crystal; symmetry; system; functional; remark; result
gas-phase dissociation Hf(NMe2)3(NSi2H6)⁻ → Hf(NMe2)3 + NSi2H6⁻; -; -; ωB97M-V//ωB97X-D3(BJ); "not checked against measurements; the ion is at best metastable"; dissociation energy at 0 K 1.92 eV
α-Al2O3; R-3c; Y on Al's site next to Zr on Al's site, in its lowest form at each charge; HSE06 hybrid DFT; "the supercell may bias an open shell's anisotropy; not checked against measurements"; "change in defect formation energy at -1.5% volumetric strain under hydrostatic deformation, charge state 0 628 meV; change in defect formation energy at +1.5% volumetric strain under hydrostatic deformation, charge state 0 -609 meV; change in defect formation energy at -2% biaxial strain in the (001) plane for charge state 0 1649 meV; change in defect formation energy at +2% biaxial strain in the (001) plane for charge state 0 -1559 meV; change in defect formation energy at -1% strain under uniaxial stress along [100] for charge state 0, most favorable orientation 281 meV; change in defect formation energy at +1% strain under uniaxial stress along [100] for charge state 0, most favorable orientation -281 meV"